Calculated properties

Task: estimate the r²SCAN result for HfNb4C4 (I4/m).
Answer: density 8.68 g/cm³, energy above competing phases 50 meV/atom, cohesive energy 7.67 eV/atom and states at Fermi level 0.46 per eV per atom

Task: estimate the r²SCAN result for the (0 1 5) surface of Mg5ZrPd6 (Immm).
Answer: surface energy 1.34 J/m2

Task: estimate the r²SCAN result for Ag2CuAsSe4 (I-42m).
Answer: magnetic moment 0.00 μB/atom

Q: What does band alignment in G0W0 (on r²SCAN's bands) give for the (1 1 0) surface of tetragonal perovskite strontium hafnate (remark: from the mean of two faces 1.5 eV apart; about 1.8 eV more on a face of like energy; the crystal distorts in a learned potential)?
A: The ionisation energy by G0W0 at the most stable face is 6.58 eV and the electron affinity by G0W0 is 0.16 eV.